Ti3SnO8 in P2 by HSE06 => theoretical smallest direct band-gap energy Eg,dir 4.20 eV, theoretical electronic band gap Eg with SOC included 4.04 eV
Lu8O11 in P-1, neutral Lu vacancy, Lu-rich by r2SCAN => formation energy 3.5 eV
Sc8In23MoS48 in R3 by r2SCAN => V/N 22 Å³/atom
WNiO4 in No. 13 by r²SCAN+U => formation energy from the elements -1.9 eV per atom [observed: formation enthalpy = -270.9 kcal/mol (298 K)]
GaIr2 in No. 10, (11-3) slab by r2SCAN => work function φ 5.1 eV
Sn4LiSe8 in No. 216 by r2SCAN => V/N 26 Å³/atom
Ca4Bi9CdSbO30 in P3 by HSEsol => formation energy from the elements -1.3 eV per atom
BiBaCsTeO6 in No. 216, (210) slab by r2SCAN => surface formation energy 0.7 J m-2
MgMoO4 in P-1 by r²SCAN+rVV10 => D_calc 3.60 g/cm^3, ΔE vs. competing phases 20 meV per atom, cohesive energy 5.71 eV per atom
AlPt2Li in No. 123 by r2SCAN => D_calc 13.12 g/cm^3, ΔE vs. competing phases 48 meV per atom, cohesive energy 5.10 eV per atom, N(EF) 0.19 per eV per atom
V7CH3Se14 in No. 143, scheme: MBD-FI, parts: layers by HSE06+MBD-FI (on r²SCAN+rVV10's structures) => exfoliation energy at the HSE06+MBD-FI level 12.7 meV/Å^2
VCr7Ca8O32 in No. 23 by r²SCAN+U (remark: the magnetic order is undecided) => net magnetic moment μ 0.0 μB/atom